{"formula": "Ru(0001), with a quarter layer of O in hcp hollows (2×2)", "case": "surface Ru atom (bonded to O and 9 Ru, and to 2 O of the adsorbate; 1.0 Å below the adsorbate-free surface's top heavy atom) beside reacted RuO4 (split into O2Ru (on Ru) and 2 × O (on Ru)), coverage 0.99 per nm²", "xc": "r2SCAN+rVV10", "remark": "other products may be lower", "d_Ru-O [Å]": 2.03, "shortest Ru–Ru bond [Å]": 2.68, "d_max(Ru–Ru) [Å]": 2.79, "Ru(surface)-O(adsorbate) bond distance [Å]": 2.04}